At the PBEsol level, Ti2NSb (P63/mmc) shows a density of electronic states g(E) within roughly 0.2 eV on either side of the Fermi level of 0.513 states/eV per atom.
At the HSE06 level, the NbZnGa(1 0 0) surface (P4/nmm, no. 129) (slab thickness = 5.5 Å) (remark: doubtful) shows a density of electronic states g(E) within roughly 0.2 eV on either side of the Fermi level of 0.471 states/eV per atom.
At the HSE06 level, the La₃Bi₂Te(0 0 1) surface (Immm, no. 71) (slab thickness = 13.8 Å) shows a density of electronic states g(E) within roughly 0.2 eV on either side of the Fermi level of 0.440 states/eV per atom.
According to WC, the Sc₅PdGa₄(1 1 0) surface (P4/mmm, no. 123) (slab thickness = 9.4 Å) has a density of electronic states g(E) within roughly 0.2 eV on either side of the Fermi level of 0.821 states/eV per atom.
At the rMS-RPBEl level, Mg₂PtSn (P6₃/mmc, no. 194) shows a density of electronic states g(E) within roughly 0.2 eV on either side of the Fermi level of 0.210 states/eV per atom.
According to r2SCAN, the (100) surface of Co5Cu2 (Immm) (6.2 Å film) has a density of electronic states g(E) within roughly 0.2 eV on either side of the Fermi level of 0.695 states/eV per atom and a maximum local spin moment of 2.112 Bohr magnetons.
According to LDA, the BaSrPtZn(11-20) surface (R3m, no. 160) (slab thickness = 4.4 Å) has a density of electronic states g(E) within roughly 0.2 eV on either side of the Fermi level of 0.376 states/eV per atom.
According to r2SCAN+SOC, the (001) surface of Pt6Cu5Sb (Immm) (5.9 Å film) has a density of electronic states g(E) within roughly 0.2 eV on either side of the Fermi level of 0.516 states/eV per atom.